Calculated properties

crystal  space group  case  theory  remark  binding energy for (Zr_Hf–Li_i)^{×} formed from Zr_Hf^{×} + Li_i^{×} (positive if bound) [eV]
monoclinic HfO2  P21/c  Zr on Hf's site next to interstitial Li  PBE0  some electrons of Zr_Hf–Li_i(0) may be the host's own  0.29